Calculated properties

At the r²SCAN level, Ru on Ti's site in rutile TiO2 (space group P42/mnm) (net spin 1 μB at charge +3 and 2 μB at charge +2) (remark: depends on the cell's size; the host itself traps this carrier about as well; this method missed its lab check) shows an E(+3/+2) - E_VBM of 0.07 eV and an E_CBM - E(+3/+2) of 2.14 eV.

According to HSE06, Pd on Mg's site in MgZnSe2 (space group P-4m2) (an ordered alloy) (remark: less sure for a partly filled d or f shell; the host's gap may be too narrow) has an E(+1/0) - E_VBM of 0.61 eV, an E_CBM - E(+1/0) of 2.33 eV, an E(0/-1) - E_VBM of 1.60 eV and an E_CBM - E(0/-1) of 1.35 eV.

According to r2SCAN with HSE06 band edges, the point defect H_{i} in InAl3As4 (space group #215) (atomically ordered alloy) (remark: a lower state may be missing) has an E(+1/-1) - E_VBM of 0.98 eV and an E_CBM - E(+1/-1) of 1.17 eV.

According to DD-RSH-CAM, the point defect Mo_{Sb} in stibnite antimony trisulfide (space group #62) (Wyckoff 4c, CN = 5 (S), d_avg = 2.70 Å) (remark: less sure for a partly filled d or f shell; the carriers may be the host's own) has an E(0/-2) - E_VBM of 1.50 eV and an E_CBM - E(0/-2) of 0.31 eV.